{"compound": "PdRh6Fe2", "space_group": "No. 12", "method": "r²SCAN + spin-orbit coupling", "Fe orbital moment for magnetization along [0.16 0 1] [μB]": 0.061, "orbital moment μL of Fe for b-axis magnetisation [μB]": 0.058}
{"compound": "Cr2RhN", "space_group": "R3m", "method": "r²SCAN + spin-orbit coupling", "Rh orbital moment for magnetization along [1 0.50 0.06] [μB]": 0.003}
{"compound": "PtCo3", "space_group": "No. 65", "method": "r²SCAN + spin-orbit coupling", "orbital moment μL of Pt for spins parallel to the a axis [μB]": 0.086, "orbital magnetic moment of platinum with spins along c [μB]": 0.086}
{"compound": "CuPt12Co3", "space_group": "No. 123", "method": "r²SCAN + spin-orbit coupling", "orbital magnetic moment of copper with spins along c [μB]": -0.011, "orbital moment μL of Cu for spins parallel to the a axis [μB]": -0.005}
{"compound": "Ga2Ir2CoCrTi2", "space_group": "No. 115", "method": "r²SCAN + spin-orbit coupling", "orbital magnetic moment of chromium with spins along c [μB]": 0.045, "orbital magnetic moment of cobalt with spins along c [μB]": 0.028, "orbital moment μL of Ti for spins parallel to the a axis [μB]": -0.014, "orbital moment μL of Cr for spins parallel to the a axis [μB]": 0.043, "orbital moment μL of Co for spins parallel to the a axis [μB]": 0.030}
{"compound": "Mg2CrV3S8", "space_group": "R-3m", "method": "r²SCAN + spin-orbit coupling", "orbital magnetic moment of chromium with spins along c [μB]": -0.018, "orbital moment μL of Cr for spins parallel to the a axis [μB]": -0.017}
{"compound": "AuPd4Mn", "space_group": "No. 65", "method": "r²SCAN + spin-orbit coupling", "orbital moment μL of Mn for spins parallel to the a axis [μB]": 0.017, "orbital moment μL of Mn for b-axis magnetisation [μB]": 0.012}
{"compound": "Zr2VMn3", "space_group": "P63/mmc", "method": "r²SCAN + spin-orbit coupling", "orbital magnetic moment of zirconium with spins along c [μB]": -0.020, "orbital magnetic moment of vanadium with spins along c [μB]": -0.039, "orbital magnetic moment of manganese with spins along c [μB]": 0.004, "orbital moment μL of Zr for spins parallel to the a axis [μB]": -0.022, "orbital moment μL of Mn for spins parallel to the a axis [μB]": 0.005}
{"compound": "V5NiRu6", "space_group": "Immm", "method": "r²SCAN + spin-orbit coupling", "orbital moment μL of Ni for spins parallel to the a axis [μB]": 0.052}
{"compound": "RuZnLiNa3O6", "space_group": "No. 5", "method": "r²SCAN + spin-orbit coupling", "Zn orbital moment for magnetization along [−0.62 0 1] [μB]": 0.004, "Ru orbital moment for magnetization along [−0.62 0 1] [μB]": -0.058, "Zn orbital moment for magnetization along [1 0 0.73] [μB]": 0.001, "Ru orbital moment for magnetization along [1 0 0.73] [μB]": -0.035}
{"compound": "SnCrCuS4", "space_group": "No. 74", "method": "r²SCAN + spin-orbit coupling", "orbital moment μL of Cr for spins parallel to the a axis [μB]": -0.018, "orbital magnetic moment of chromium with spins along c [μB]": -0.018}
{"compound": "MnYC2", "space_group": "No. 194", "method": "r²SCAN + spin-orbit coupling", "orbital magnetic moment of manganese with spins along c [μB]": 0.000, "orbital magnetic moment of carbon with spins along c [μB]": -0.002, "orbital moment μL of Mn for spins parallel to the a axis [μB]": 0.006, "orbital moment μL of C for spins parallel to the a axis [μB]": -0.001}
{"compound": "Y2CoIrGa", "space_group": "Imm2", "method": "r²SCAN + spin-orbit coupling", "orbital moment μL of Ir for b-axis magnetisation [μB]": 0.026, "orbital magnetic moment of iridium with spins along c [μB]": 0.019}
{"compound": "Fe11VY", "space_group": "No. 44", "method": "r²SCAN + spin-orbit coupling", "orbital magnetic moment of yttrium with spins along c [μB]": -0.007, "orbital moment μL of Y for b-axis magnetisation [μB]": -0.007}
{"compound": "NiV3P4", "space_group": "No. 6", "method": "r²SCAN + spin-orbit coupling", "Ni orbital moment for magnetization along [1 0 −0.04] [μB]": 0.006}
{"compound": "Ba2MnS4", "space_group": "I4/mmm", "method": "r²SCAN + spin-orbit coupling", "orbital magnetic moment of manganese with spins along c [μB]": 0.007, "orbital moment μL of Mn for spins parallel to the a axis [μB]": 0.002}
{"compound": "SnCrAgS3", "space_group": "No. 63", "method": "r²SCAN + spin-orbit coupling", "orbital moment μL of Cr for spins parallel to the a axis [μB]": -0.022, "orbital moment μL of Cr for b-axis magnetisation [μB]": -0.022}
{"compound": "Fe3Te4", "space_group": "No. 148", "method": "r²SCAN + spin-orbit coupling", "orbital magnetic moment of iron with spins along c [μB]": 0.076}
{"compound": "Ni2MnY", "space_group": "No. 166", "method": "r²SCAN + spin-orbit coupling", "Mn orbital moment for magnetization along [−0.12 −0.25 1] [μB]": 0.019, "Ni orbital moment for magnetization along [−0.12 −0.25 1] [μB]": 0.004, "orbital moment μL of Mn for spins parallel to the a axis [μB]": 0.010}
{"compound": "RhCrV", "space_group": "No. 129", "method": "r²SCAN + spin-orbit coupling", "orbital magnetic moment of chromium with spins along c [μB]": -0.008, "orbital magnetic moment of rhodium with spins along c [μB]": -0.009, "orbital moment μL of V for spins parallel to the a axis [μB]": 0.007, "orbital moment μL of Cr for spins parallel to the a axis [μB]": -0.006}
{"compound": "CuNiCoTi", "space_group": "No. 216", "method": "r²SCAN + spin-orbit coupling", "orbital moment μL of Ni for spins parallel to the a axis [μB]": 0.020}
{"compound": "SrMn2B6", "space_group": "Immm", "method": "r²SCAN + spin-orbit coupling", "orbital moment μL of Mn for b-axis magnetisation [μB]": 0.010, "orbital magnetic moment of manganese with spins along c [μB]": -0.003}
{"compound": "KMnF3", "space_group": "I4/mcm", "method": "r²SCAN + spin-orbit coupling", "orbital magnetic moment of manganese with spins along c [μB]": 0.002, "orbital moment μL of Mn for spins parallel to the a axis [μB]": 0.002}
{"compound": "TiFe2B4", "space_group": "Immm", "method": "r²SCAN + spin-orbit coupling", "orbital moment μL of Ti for b-axis magnetisation [μB]": 0.012, "orbital moment μL of Fe for b-axis magnetisation [μB]": 0.049, "orbital moment μL of Fe for spins parallel to the a axis [μB]": 0.035}